DFT results

According to r2SCAN+rVV10, BCl3 adsorbed on bare Ti(0001) (coverage 0.84 per nm², intact) (remark: the slab's magnetism is unchecked; the slab's magnetism is probably much exaggerated; at best metastable, as a reacted form is lower in r2SCAN+rVV10) has a work function shift upon adsorption of -0.01 eV and an absolute net spin population of the adsorbate from Hirshfeld analysis of 0.38 μ_B.